ordered In0.5Ga0.5P0.5Sb0.5 (Pmm2, orthorhombic), +2% equibiaxial strain in (100) by PET-OMat-S (machine-learned potential) -> volume 28.9 Å³/atom
Ti2VRh9 (P-3m1, trigonal) by MACE-MPA-0 (machine-learned potential) -> volume 14.2 Å³/atom
MgZn2Hg3S5Se (Cm, monoclinic) by PET-OMAD-S (machine-learned potential) -> volume 23.2 Å³/atom
AgPbSeF (P4/nmm, tetragonal), -1.5% equibiaxial strain in (001) by CHGNet 0.3.0 (machine-learned potential) -> volume 20.7 Å³/atom